Within PET-MAD, by classical dynamics, RuLaGe (space group P4/nmm) (temperature: 1200) is found to have an average linear CTE (300–1200 K, MD with a universal MLIP) of 10.0 ×10⁻⁶ K⁻¹.
Ga$_{16}$Ni$_7$Ti$_6$ (space group Fm$\bar{3}$m) (temperature: 1200) was studied in PET-MAD, by classical dynamics, where its average linear CTE (300–1200 K, MD with a universal MLIP) equals 17.4 ×10⁻⁶ K⁻¹.